PBE run on potassium strontium antimonide (K5Sr2Sb3) (space group I4/mmm, tetragonal) finished: ΔEf = -0.6 eV atom⁻¹
r2SCAN+D4 run on AuInBr4 (space group P3m1) (remark: doubtful: it includes the strain energy of another functional's geometry) finished: ΔEf = -0.5 eV atom⁻¹
MACE-MPA-0 (machine-learned potential) run on MnFePtNi5 (space group P4/mmm) finished: ΔEf = -0.2 eV atom⁻¹
r2SCAN run on TaWS3Te (space group P3m1) (remark: doubtful: it includes the strain energy of another functional's geometry) finished: ΔEf = -0.8 eV atom⁻¹
PW91 run on PdNiGeSi (space group Pmn21, orthorhombic) (remark: doubtful: it includes the strain energy of another functional's geometry) finished: ΔEf = -0.4 eV atom⁻¹
SevenNet-l3i5 (machine-learned potential) run on scandium gallium oxide (ScGaO3) (space group R3c, rhombohedral) finished: ΔEf = -2.6 eV atom⁻¹
revTPSS run on calcium hafnium zirconium oxide (Ca2HfZrO6) (space group P4/mmm, tetragonal) (remark: doubtful: it includes the strain energy of another functional's geometry) finished: ΔEf = -3.2 eV atom⁻¹
r2SCAN run on Cu-Sn-Bi compound Cu2SnBi (space group P-6m2, hexagonal) finished: ΔEf = 0.1 eV atom⁻¹